Calculated properties

DFT (r2SCAN) run on CoPt2Cu4 in P1 finished: net magnetization = 0.32 μ_B/atom
SCAN run on Nb4Cr3 in P6/mmm finished: electronic density of states near the Fermi level (within about 0.4 eV) = 0.947 states/eV per atom
hybrid DFT (HSE06) run on La5SiTe4 in I4/m, Ba substituting for La (next to 2 Si and 4 Te), 1 in 20 (remark: doubtful: it includes the strain energy of another functional's geometry) finished: substitutional energy = 0.35 eV
r2SCAN+D3(BJ)+SOC run on Y₄PdAg₂Ga (101̄0) in R3̄m, d_slab = 4.3 Å finished: work function Φ = 3.09 eV
r2SCAN+rVV10+SOC run on Ba₄CuZn in P4/mmm finished: electronic density of states near the Fermi level (within about 0.2 eV) = 1.067 states/eV per atom
hybrid DFT (HSE06) run on NiSnSb₂ (112̄0) in P3m1, d_slab = 4.1 Å (remark: doubtful) finished: work function Φ = 4.66 eV
DFT (LDA) run on Mn₂Cu₂N in P4/mmm finished: net magnetization = 1.33 μ_B/atom
rVV10 run on Re2STe3 in P-1 finished: electron effective mass = 1.03 mₑ
DFT-PBEsol run on W6Ni7 in R-3m, (10-11) surface, 8.0 Å film finished: electronic density of states near the Fermi level (within about 0.2 eV) = 1.120 states/eV per atom
DFT-PBEsol run on BaIrPtGa2 in P4/nmm, (100) surface, 6.6 Å film finished: theoretical band gap = 0.00 eV
PET-OMat-S (machine-learned potential) run on Ca2Zn3Al in P63/mmc, Mg substituting for Zn, 1 in 18 finished: substitutional energy = 0.34 eV
DFT-PBEsol run on PtAuSn₄ (101) in P4/mmm, d_slab = 3.8 Å (remark: doubtful) finished: electronic density of states near the Fermi level (within about 0.2 eV) = 0.637 states/eV per atom
DFT (r2SCAN) run on TaW₅ (110) in C2/m, d_slab = 12.0 Å finished: electronic density of states near the Fermi level (within about 0.2 eV) = 0.574 states/eV per atom
sX-LDA run on CsBeF3 in P212121, (100) surface, 4.8 Å film finished: theoretical band gap = 8.81 eV
DFT (LDA) run on Ni₂SnSb (112̄0) in P6̄m2, d_slab = 7.8 Å finished: electronic density of states near the Fermi level (within about 0.2 eV) = 0.756 states/eV per atom
HISS run on YMoN₃ (010) in P2₁/m, d_slab = 5.4 Å finished: conduction band minimum below the vacuum level = 2.47 eV